Within PBEsol+DMFT, TiHfGe2O8 (space group I-4, #82) (1/1 superlattice) is found to have a calculated band gap Eg of 3.9 eV.